Calculated properties

cyclo[CH(SiI)CHCHCHCH]* -> (C5H5)* + SiI* on Si-terminated ZrSi₂(021), cell axes c < a < b
functional: rev-vdW-DF2
r(Si···C) of the scissile bond in the transition structure: 2.31 Å
absolute value of the transition-state imaginary frequency, frozen slab: 171 cm^-1
transition-state net Bader charge of the adsorbate: -0.69 e
ZPE(TS) − ZPE(reactant state): -0.04 eV